Within DFT-r2SCAN, a neutral H interstitial defect in Ba$_{2}$Pd$_{6}$AlB [C2/m, no. 12] (30-atom supercell) is found to have a largest displacement of a host atom of 0.076 Å.
Within DFT-r2SCAN, a neutral As vacancy (site 3 of 3) in La2Co3PtAs4 [P-4m2] (30-atom cell) is found to have a DOS within ~0.4 eV of E$_{F}$ of 0.498 states/eV per atom, a spin polarization near the Fermi level of -5.81 %, a total magnetic moment per cell of 4.921 μ_B and a max. atomic spin moment m$_{s}$ of 1.873 μ_B.
Within DFT-PBEsol, a neutral H interstitial in Hf3Ti2N5 [I4/mmm] (50-atom cell, from the pure elements) is found to have a formation energy E$_{f}$ of 1.68 eV.
Within optB88-vdW, a Ni substitutional on Cu in Ba$_{2}$Cu$_{2}$Cd$_{2}$S$_{5}$ [C2/m, no. 12] (1 of 6 replaced) (remark: doubtful: it includes the strain energy of another functional's geometry) is found to have a substitutional energy of 0.56 eV.
an ordered Zr$_{2.5}$Ti$_{0.5}$Zn$_{2}$(110) slab [P4/mmm, no. 123] (film thickness 9.2 Å) was studied in DFT-PBEsol, where its DOS within ~0.2 eV of E$_{F}$ equals 1.011 states/eV per atom.
Within DFT-HSE06, calcium metagermanate perovskite [Pnma, no. 62] is found to have a calculated lowest direct band-gap energy E$_{dir}$ of 3.986 eV.
ordered MgS$_{0.2}$Te$_{0.8}$ [I$\bar{4}$m2, no. 119] was studied in DD-RSH-CAM, where its calculated E$_{g}$ equals 3.51 eV.
The (0001) surface of MoPt3Ni3 [P63/m] (6.4 Å film) was studied in DFT-HSE06, where its DOS within ~0.2 eV of E$_{F}$ equals 0.565 states/eV per atom.
Within DFT-PBEsol, a Nb$_{7}$Rh$_{6}$(10$\bar{1}$1) slab [R$\bar{3}$m, no. 166] (film thickness 4.4 Å) is found to have a vacuum work function of 4.22 eV.
Within optB86b-vdW, a Sn substitutional on Al (3-fold site) in BaSr$_{4}$InAl$_{5}$ [P$\bar{6}$m2, no. 187] (1 of 20 replaced) is found to have a DOS within ~0.4 eV of E$_{F}$ of 0.591 states/eV per atom.
Within HSE06+D3(BJ), a sheet of InBi2Se4 [R-3m] (2 layers) is found to have a vacuum work function of 4.86 eV.
Li$_{2}$CdSiTeSe$_{3}$ [Cm, no. 8] was studied in DFT-PBEsol, where its bulk modulus equals 35 GPa.
a MoCu$_{5}$(110) slab [P4/mmm, no. 123] (film thickness 5.4 Å) was studied in DFT-HSE06, where its calculated E$_{g}$ equals 0.00 eV.
Within r2SCAN+D3(BJ), neutral antisite Se on the Pt sublattice (next to 3 Se and 3 Te) in PtSeTe [P$\bar{3}$m1, no. 164] (36-atom supercell, referenced to the pure elements) is found to have a formation energy E$_{f}$ of 1.80 eV.
a VPd$_{5}$Au$_{2}$(100) slab [I4/mmm, no. 139] (film thickness 9.8 Å) was studied in SOGGA (remark: doubtful: it includes the strain energy of another functional's geometry), where its surface energy equals 1.95 J/m².
The (10-10) surface of Mn2AlO6 [P-31m] (16.3 Å film) was studied in DFT-HSE06, where its IP equals 7.04 eV.